We ran HSE06 on W on Al's site in α-Al2O3 [R-3c] (net spin 0 μB at charge -3 and 1 μB at charge -4) (remark: one charge is never the lowest (negative U); an unsure charge correction; a lower state was found) and found that its mass-weighted displacement ΔQ between the charge states (-3/-4) is 9.64 amu^½ Å and its largest displacement of an atom between the charge states (-3/-4) is 1.27 Å.

We ran r2SCAN on N_S in zinc blende ZnS (spin-polarized, total moment 1 μB at charge state 0 and 0 μB at charge state -1) (remark: one charge would lose its carrier to a band) and found that its mass-weighted displacement ΔQ between the charge states (0/-1) is 5.78 amu^½ Å and its largest displacement of an atom between the charge states (0/-1) is 0.64 Å.

We ran HSE06 on gallium substituting for hafnium near the interface of amorphous HfO₂ on amorphous InGaZn₄O₇ (1.0 Å from interface 1 in a-HfO₂, coordinated by 7 O) (remark: one site in one model; a metastable level; includes a wider rearrangement of the stack; involves a charge at which the stack's own anions bond to each other; not converged with the cell's size; this method missed its lab check; includes rebonding) and found that its mass-weighted displacement ΔQ between the charge states (+1/0) is 22.5 amu^½ Å.

When the Sn_Ga–Va_Ga center in indium gallium zinc oxide [P2/m, monoclinic] (cation-ordered cell, M = 1 μB at charge +1, M = 2 μB at charge 0, metastable structure in charge state +1) is calculated with HSE06 (remark: may be a broken-symmetry spin state; one charge is never the lowest (negative U); the spin is unsure), the mass-weighted displacement ΔQ between the charge states (+1/0) is 2.93 amu^½ Å and the largest displacement of an atom between the charge states (+1/0) is 0.15 Å.

We ran DD-r2SCAN on C_O in hexagonal lanthanum(III) oxide (net spin moment: 0 μB for charge +4, 1 μB for charge +3, metastable defect configuration for charge +4) (remark: one charge is never the lowest (negative U)) and found that its mass-weighted displacement ΔQ between the charge states (+4/+3) is 3.33 amu^½ Å and its largest displacement of an atom between the charge states (+4/+3) is 0.16 Å.

We ran DD-r2SCAN on the Se_Si–Te_Si center in diamond cubic elemental silicon [Fd-3m, cubic] (spin-polarized, total moment 0 μB at charge state +2 and 1 μB at charge state +1) and found that its mass-weighted displacement ΔQ between the charge states (+2/+1) is 0.94 amu^½ Å and its largest displacement of an atom between the charge states (+2/+1) is 0.09 Å.

We ran HISS on vanadium (V, which isn't a vacancy) on Si's site next to a vacancy of C in 4H-SiC [P63mc] (on the hexagonal site of C and the quasi-cubic site of Si, net spin 1 μB at charge +2 and 2 μB at charge +1, in a metastable form at charge +1) and found that its mass-weighted displacement ΔQ between the charge states (+2/+1) is 0.98 amu^½ Å and its largest displacement of an atom between the charge states (+2/+1) is 0.10 Å.

We ran r2SCAN on the Mg_Hf–Hᵢ center in hafnium zirconate [Pc, monoclinic] (spin-polarized, total moment 1 μB at charge state -2 and 0 μB at charge state -3) (remark: one charge is never the lowest (negative U); the pair isn't bound at some charges) and found that its mass-weighted displacement ΔQ between the charge states (-2/-3) is 5.47 amu^½ Å and its largest displacement of an atom between the charge states (-2/-3) is 0.76 Å.

When Na_Al in wurtzite aluminium nitride (net spin moment: 2 μB for charge 0, 1 μB for charge -1, metastable defect configuration for charge -1) is calculated with HSE06, the mass-weighted displacement ΔQ between the charge states (0/-1) is 1.19 amu^½ Å and the largest displacement of an atom between the charge states (0/-1) is 0.12 Å.

We ran DD-r2SCAN on In on Hf's site in HfO2 [Pca21] (net spin 1 μB at charge 0 and 0 μB at charge -1) (remark: the same atoms are lower as another defect) and found that its mass-weighted displacement ΔQ between the charge states (0/-1) is 3.43 amu^½ Å and its largest displacement of an atom between the charge states (0/-1) is 0.17 Å.

We ran DD-r2SCAN on the Va_O–Va_O center in low quartz (silicon(IV) oxide) (net spin moment: 1 μB for charge +1, 0 μB for charge 0, metastable defect configuration for charge +1) (remark: one charge is never the lowest (negative U)) and found that its mass-weighted displacement ΔQ between the charge states (+1/0) is 2.63 amu^½ Å and its largest displacement of an atom between the charge states (+1/0) is 0.27 Å.

We ran HSE06 on C on Si's site next to C on Si's site in β-Si3N4 [P63/m] (net spin 1 μB at charge -1 and 0 μB at charge -2, in a metastable form at charge -2) (remark: one charge is never the lowest (negative U)) and found that its mass-weighted displacement ΔQ between the charge states (-1/-2) is 1.47 amu^½ Å and its largest displacement of an atom between the charge states (-1/-2) is 0.25 Å.

When Va_O in cassiterite (tin(IV) oxide) (spin-polarized, total moment 0 μB at charge state +2 and 1 μB at charge state +1) is calculated with r2SCAN, the mass-weighted displacement ΔQ between the charge states (+2/+1) is 2.99 amu^½ Å and the largest displacement of an atom between the charge states (+2/+1) is 0.14 Å.

We ran HSE06 on Os_In in c-indium sesquioxide (In site with 6 O ligands, mean bond length 2.18 Å, net spin moment 2 μB when the charge is +3 and 3 μB when it is +2, metastable geometry at charge +3) and found that its mass-weighted displacement ΔQ between the charge states (+3/+2) is 1.89 amu^½ Å and its largest displacement of an atom between the charge states (+3/+2) is 0.13 Å.

We ran HSE06 on Zn on C's site in C [Fd-3m] (net spin 2 μB at charge 0 and 1 μB at charge -1) (remark: the spin is unsure) and found that its mass-weighted displacement ΔQ between the charge states (0/-1) is 0.57 amu^½ Å and its largest displacement of an atom between the charge states (0/-1) is 0.05 Å.

We ran HISS on Ni_Si in sinoite (disilicon dinitride oxide) (spin-polarized, total moment 4 μB at charge state 0 and 3 μB at charge state -1) (remark: the spin is unsure) and found that its mass-weighted displacement ΔQ between the charge states (0/-1) is 1.27 amu^½ Å and its largest displacement of an atom between the charge states (0/-1) is 0.09 Å.